Calculated properties

formula & symmetry & functional & frequency of the lowest Γ-point optical mode (negative values denote imaginary frequencies) [cm-1] \\
\hline
Ba$_3$HfF$_{10}$ & Pmmm & SevenNet-0 (machine-learned potential) & -85.02 \\